DFT results

## GaN (P4<sub>2</sub>/mnm, no. 136), under 4 GPa
r²SCAN results
relative change in volume ΔV/V<sub>0</sub>: -2.056 %

## Ba<sub>2</sub>Bi<sub>3</sub> (Immm, no. 71)
r²SCAN results
remark: without LO-TO splitting
highest Γ-point phonon frequency: 104 1/cm

## Cd<sub>2</sub>OS (P3m1, no. 156), under 1 GPa
HSE results
computed band gap: 0.54 eV

## InGaS<sub>2</sub> (R3m, no. 160), -0.5% uniaxial strain parallel to [0001]
rVV10 results
lowest optical-branch frequency at the BZ center (negative for an imaginary mode): 23.59 1/cm